1. SiHCl3 adsorbed on chlorinated rutile TiO2(110), with 2.6 terminal Cl and 2.6 bridging Cl per nm², coverage 0.87 per nm², intact: r2SCAN+rVV10 shortest bond from adsorbate H to surface Ti 2.32 Å, largest change in Si-Cl bond length on adsorption -0.020 Å, largest change in Si-H bond length on adsorption 0.013 Å